[HSE12s] ordered MgSi₀.₅Ge₀.₅Se₃ [R3]: me* = 0.36 m_0